DFT results

Ag$_2$Zn$_2$Ga$_3$ (C2/m, monoclinic) was studied in DFT-r2SCAN, where its permittivity at 633 nm (ε1) equals -28 and its permittivity at 633 nm (ε2) equals 25.